DFT results

r2SCAN+rVV10 run on Ta2ZrTe6 in C2/m finished: layer thickness between outermost nuclei = 3.63 Å, layer strain when freed = 0.0 %, layer spacing in the crystal = 6.85 Å, shortest contact between layers = 3.86 Å